Computed values

Ti2Cr6CN3 (C2) by SCAN (remark: doubtful: it includes the strain energy of another functional's geometry) → mixing enthalpy with respect to C222 Ti₈CN₃ and C222 Cr₈CN₃ -1.887 meV atom⁻¹